First-principles data

1. otherwise H-covered GaN(0001), strained by +3.0% in its plane, reaction CH3* + H* → CH4(g) (recombinative desorption) at two neighbouring top atoms (Ga-CH3 and Ga-H), H on three top atoms in four, 1.11 nm² cell: r2SCAN+rVV10 d(C–H) at the TS (bond formed) 1.38 Å, TS bond length of the Ga–C bond that is cleaved 2.17 Å, TS bond length of the Ga–H bond that is cleaved 1.94 Å, lower bound on the imaginary vibrational wavenumber of the transition state 1150 cm^-1
2. clean Mo(110), reaction Ru(C6H6)(chd) → C12H13Ru* + H* (by C-H scission; Ru(C6H6)(chd) = (benzene)(1,3-cyclohexadiene)ruthenium), 1.12 nm² periodic slab model: r2SCAN+rVV10 d_TS(C–H) of the bond cleaved in the reaction 1.53 Å, lower bound on the magnitude of the imaginary vibrational frequency at the transition state 888 cm^-1
3. bare TiN(100), reaction thiophene → C4H3S* + H* (by C-H scission, on the surface's metal atoms), 1.16 nm² cell: r2SCAN+rVV10 d_TS(C–H) of the bond cleaved in the reaction 1.69 Å, lower bound on the magnitude of the imaginary vibrational frequency at the transition state 683 cm^-1, ZPE(TS) − ZPE(separated reactants) -0.20 eV
4. clean Ru(0001), reaction Ru(chd)(CO)3 → C9H7O3Ru* + H* (by C-H scission; Ru(chd)(CO)3 = tricarbonyl(1,3-cyclohexadiene)ruthenium), 1.01 nm² periodic slab model: r2SCAN+rVV10 d_TS(C–H) of the bond cleaved in the reaction 1.34 Å, lower bound on the magnitude of the imaginary vibrational frequency at the transition state 286 cm^-1
5. clean Pt(111), reaction Mo(PhEt)2 → C16H19Mo* + H* (by C-H scission; Mo(PhEt)2 = bis(ethylbenzene)molybdenum), 1.07 nm² periodic slab model: r2SCAN+rVV10 (remark: crowded by its periodic images) d_TS(C–H) of the bond cleaved in the reaction 1.72 Å, lower bound on the magnitude of the imaginary vibrational frequency at the transition state 476 cm^-1
6. clean Cu(111), reaction Si(nPr)(OMe)3 → C6H15O3Si* + H* (by C-H scission; Si(nPr)(OMe)3 = trimethoxy(propyl)silane), 1.48 nm² periodic slab model: r2SCAN+rVV10 d_TS(C–H) of the bond cleaved in the reaction 1.71 Å, lower bound on the magnitude of the imaginary vibrational frequency at the transition state 811 cm^-1, ZPE(TS) − ZPE(separated reactants) -0.18 eV